According to PBEsol, the band of the bend of OH bonded to Hf (2 modes per cell) at the reacting site before the step Hf-O-H* + SiH3(NiPr2) → Hf-O-SiH3* + HNiPr2 (earlier: HfCl4 binds at O-H and loses Cl as HCl, then H2O replaces the grafted group's Cl with OH, releasing HCl (three times)) on α-cristobalite SiO2(101) with 4.9 single silanols per nm² (1.6 nm² cell) (remark: not checked against measurements; less sure, as it couples to atoms that were held; rough, from few k-points) has an in-plane IR intensity per cell (x + y) of 600 km/mol.
At the PBEsol level, the band of the skeletal bend at W bonded to five F and two O (mixed with the Hf-F stretch of F bonded to Hf and W; the highest in wavenumber of 3 such; one mode per cell) at the reacting site after the step O-H* + WF6 → O-WF5* + HF on hydroxylated monoclinic HfO2(-111), with 2.3 terminal OH and 2.3 bridging OH per nm² (1.3 nm² cell) (remark: not checked against measurements; the product may have lower forms) shows an out-of-plane IR intensity per cell of 27 km/mol.